## gaseous TaF2(NH2), name: amidodifluorotantalum
ωB97M-V//ωB97X-D3(BJ) results
remark: not checked against measurements; spin-contaminated
anion vertical electron detachment energy (VEDE): 0.79 eV

## gaseous Ni(dmamp), name: (1-dimethylamino-2-methyl-2-propoxo)nickel
B2GP-PLYP-D3(BJ)//ωB97X-D3(BJ) results
remark: not checked against measurements; a ground state's spin is unsure; an electronic state is unsure; spin-contaminated
anion vertical electron detachment energy (VEDE): 0.63 eV